Within MACE-MPA-0 (machine-learned potential), the (001) surface of zinc oxide in Pbca, No. 61 (film thickness 8.4 Å) is found to have an E$_{surf}$ of 0.99 J m-2. Within PBEsol, YLuO$_3$ in R3c, No. 161 is found to have a ΔH$_f$ of -3.59 eV atom⁻¹. Pb substituting for Ag (next to 4 Ag, 5 Co and 3 Cu) in Co2Ag2Cu3 in Cm (1 in 10) was studied in BLYP, where its average DOS within approximately ±0.4 eV of the Fermi level equals 0.709 states/eV per atom, its near-E$_F$ spin polarization equals -56.12 %, its total spin magnetic moment of the cell equals 14.8 Bohr magnetons and its maximum spin magnetic moment on a single atom equals 1.552 Bohr magnetons. The (110) surface of Y5RuIr4 in P4/mmm (4.8 Å film) was studied in r2SCAN (remark: doubtful), where its average DOS within approximately ±0.2 eV of the Fermi level equals 0.478 states/eV per atom. Within r²SCAN+SOC, a neutral P vacancy in Ga4N3P in R3m (32-atom cell) is found to have an average DOS within approximately ±0.4 eV of the Fermi level of 0.119 states/eV per atom. Nb$_3$Mo$_3$CN$_5$ in P3m1, No. 156 was studied in rMS-RPBEl, where its average DOS within approximately ±0.4 eV of the Fermi level equals 0.447 states/eV per atom. Within HSE06, the (11-20) surface of Rb$_2$KAt$_3$ in P-3m1, No. 164 (film thickness 7.8 Å) is found to have a valence band maximum below the vacuum level of 5.48 eV. A neutral U-on-Mn antisite in Ba2UMnO6 in Fm-3m (40-atom cell) was studied in ωB97X (remark: doubtful), where its calculated maximum bandgap in the neighbourhood of the Fermi energy equals 6.056 eV. The (100) surface of Ag$_2$HgGeSe$_4$ in I-42m, No. 121 (film thickness 14.7 Å) was studied in r2SCAN, where its calculated bandgap equals 0.68 eV. Within r²SCAN+rVV10, a phosphorus atom occupying a selenium lattice site (PSe) in TiPt$_2$S$_5$Se in P3m1, No. 156 (1 in every 4 substituted) is found to have a substitutional energy of 1.78 eV. A freestanding sheet of Mg$_2$Al$_2$Se$_3$Te$_2$ in P-3m1, No. 164 (1-layer) was studied in LDA, where its electron effective mass equals 0.26 mₑ. A neutral missing sulfur atom (VS) (next to 3 Sn) in TaSn$_3$S$_4$Se$_4$ in P2/m, No. 10 (vs. pure elements, 24 atoms/cell) was studied in rVV10, where its defect formation enthalpy ΔH$_f$ equals 1.55 eV.